| Crystal | Symmetry | Method | Energy relative to the P6222 structure [meV/atom] |
|---|---|---|---|
| alpha-quartz SiO2 | P3221 | r2SCAN | -8.23 |